crystal, space group, theory, remark, enthalpy of formation [eV per atom]
HfGeSi2O8, I-4m2, DFT-LDA, doubtful: it includes the strain energy of another functional's geometry, -2.87
Hf2N2O, C2/c, WC, doubtful: it includes the strain energy of another functional's geometry, -2.47
Hf3Zr4In, Pmm2, MACE-MPA-0 (machine-learned potential), -, -0.06
MgSnAs2, P3m1, SCAN, -, -0.30